Simulation summary

When the (11-20) surface of TiNb3C2As2 in P3m1 (8.2 Å film) is calculated with r²SCAN+rVV10, the density of electronic states g(E) within roughly 0.2 eV on either side of the Fermi level is 0.518 states/eV per atom.
When the (110) surface of MgMo₄Ir₅ in P4/mmm (thickness t = 7.8 Å) is calculated with HSE06 (remark: doubtful), the density of electronic states g(E) within roughly 0.2 eV on either side of the Fermi level is 0.649 states/eV per atom.